When the Os_Si defect in β-Si₃N₄ (total magnetic moment 2 μB for q = +2 and 1 μB for q = +1) is calculated with HISS (remark: the spin is unsure; such values missed their lab check), the emission width at 0 K (electron capture at charge +2) is 0.56 eV.
We ran hybrid DFT (HSE06) on a nearest-neighbor S_Si–Cᵢ pair in c-Si (total magnetic moment 1 μB for q = +1 and 0 μB for q = 0) (remark: the same atoms are lower as another defect; such values missed their lab check) and found that its emission width at 0 K (electron capture at charge +1) is 0.14 eV.
We ran hybrid DFT (HSE06) on the Bi_Hf defect in m-HfO₂ (total magnetic moment 1 μB for q = 0 and 0 μB for q = -1) (remark: one charge is never the lowest (negative U); such values missed their lab check) and found that its emission width at 0 K (electron capture at charge 0) is 0.59 eV.
We ran DD-r²SCAN on the Co_Si defect in 4H-SiC [P6₃mc] (Si_h site, net magnetic moment 4 μB when the charge is -1 and 3 μB when it is -2) (remark: the spin is unsure; such values missed their lab check) and found that its emission width at 0 K (electron capture at charge -1) is 0.36 eV and its emission width at 0 K (hole capture at charge -2) is 0.37 eV.